Calculated properties

half-Heusler ThPtSn / DFT-r2SCAN / bulk modulus K 117 GPa
cubic OsTe2 (space group Pa-3, No. 205) / DFT-r2SCAN / bulk modulus K 139 GPa
monoclinic RbTl5S3 (space group Cm, No. 8) / r2SCAN+rVV10 / bulk modulus K 20 GPa
orthorhombic Zr2Bi (space group Pmmn, No. 59) / DFT-PBE / bulk modulus K 96 GPa
Ba2CoNbO6 (space group Fm-3m), no spin / r2SCAN+U / bulk modulus K 175 GPa
orthorhombic TaV3Ru2B4 (space group Amm2, No. 38) / DFT-r2SCAN / bulk modulus K 273 GPa
tetragonal AcZn2Ge2 (space group I4/mmm, No. 139) / r2SCAN+rVV10 / bulk modulus K 77 GPa
defect chalcopyrite ZnAl2Te4 / DFT-r2SCAN / bulk modulus K 35 GPa
HoTa4C5 (space group C2/m) / DFT-PBE / bulk modulus K 274 GPa
cubic CeB3C3 (space group Pm-3n, No. 223) / DFT-PBE / bulk modulus K 249 GPa
hexagonal GdMgPt (space group P-62m, No. 189) / DFT-r2SCAN / bulk modulus K 88 GPa
tetragonal Er2Yb2Mg3 (space group I4/mmm, No. 139) / DFT-PBE / bulk modulus K 31 GPa
Tl2BaSnTe4 (space group I-42m) / r2SCAN+rVV10 / bulk modulus K 25 GPa
NaAlB2O5 (space group Cc) / DFT-r2SCAN / bulk modulus K 32 GPa
cubic LaCeIr4 (space group F-43m, No. 216) / DFT-r2SCAN / bulk modulus K 187 GPa
hexagonal TbAuIn (space group P-62m, No. 189) / DFT-PBE / bulk modulus K 84 GPa